First-principles data

1. Si(100)-(2×1) with 0.5 ML OH and 0.5 ML H (one of each on every dimer, OH all on one side of the row), band of the Si-O stretch of OH bonded to Si (one mode per cell) at the reacting site before the step O-H* + MoO2Cl2 → O-MoO2Cl* + HCl, lateral cell size 1.2 nm²: PBEsol (remark: not checked against measurements) infrared intensity (per cell, field normal to the surface) 59 km/mol
2. bare GaAs(110), band of the Ga-Cl stretch of Cl bonded to Ga (one mode per cell) at the reacting site after the step HfCl4 → HfCl3* + Cl*, 1.4 nm² cell: PBEsol (remark: not checked against measurements; the product may have lower forms) infrared intensity (per cell, field normal to the surface) 4.3 km/mol
3. β-Si3N4(0001) with 6.0 NH2 and 6.0 NH per nm², band of the Si-I stretch of I bonded to Si (mixed with the skeletal bend at SiH2 bonded to I and N; one mode per cell) at the reacting site after the step N-H* + SiH2I2 → N-SiH2I* + HI, 1.5 nm² cell: rev-vdW-DF2 (remark: not checked against measurements; the product may have lower forms; less sure, as it couples to atoms that were held) infrared intensity (per cell, field normal to the surface) 8.0 km/mol
4. hydroxylated bixbyite In2O3(111), with 3.4 bridging OH per nm², band of the O-H stretch of OH bonded to three In (3 modes per cell), 1.8 nm² cell: PBEsol (remark: not checked against measurements) infrared intensity (per cell, field normal to the surface) 48 km/mol
5. amorphous SiO2 surface model (OH coverage = 4.1 nm⁻²), band of the antisymmetric Si-O stretch of O bonded to two Si (one mode per cell) at the reacting site after the step O-H* + SiHCl3 → O-SiHCl2* + HCl, lateral cell size 1.5 nm²: PBEsol (remark: not checked against measurements; one small patch, and a learned potential made the glass; the product may have lower forms; rough, from few k-points) infrared intensity (per cell, summed over both in-plane directions) 320 km/mol
6. hydroxylated alpha-Al2O3 (0001) carrying 15.3 × 10¹⁴ bridging OH/cm², band of the O-H stretch of hydrogen-bonded OH bonded to two Al (one mode per cell) at the reacting site after the step O-MoF5* + H2O → O-MoF4(OH)* + HF (earlier: MoF6 binds at O-H and loses F as HF), lateral cell size 1.4 nm²: PBEsol (remark: not checked against measurements; the product may have lower forms; rough, from few k-points) infrared intensity (per cell, summed over both in-plane directions) 180 km/mol
7. hydroxylated monoclinic ZrO2(-111), with 2.3 terminal OH, 2.3 bridging OH and 2.3 H2O per nm², band of the scissor of OH2 bonded to Zr (3 modes per cell), 1.3 nm² cell: PBEsol (remark: not checked against measurements) infrared intensity (per cell, field normal to the surface) 10 km/mol
8. bare monoclinic HfO2 (-111) slab, band of the Mo-O stretch of O bonded to Hf and Mo (the higher in wavenumber of 2 such; one mode per cell) at the reacting site after the step MoO2Cl2 → MoO2Cl* + Cl*, lateral cell size 1.3 nm²: PBEsol (remark: not checked against measurements; the product may have lower forms; rough, from few k-points) infrared intensity (per cell, summed over both in-plane directions) 290 km/mol